Computed values

Q: What does MACE-MPA-0 (machine-learned potential) give for MgAl2GeO6 (R-3)?
A: The elastic constant C44 is 46.25 GPa, the Poisson's ratio (Hill average) is 0.246, the longitudinal speed of sound in a polycrystal is 7.964 km/s, the transverse speed of sound in a polycrystal is 4.624 km/s and the elastic Debye temperature is 701.5 K.

Task: estimate the PBEsol result for tetragonal NiAuSn (I4/mmm).
Answer: density of states within about 0.2 eV of the Fermi level 0.655 states/eV per atom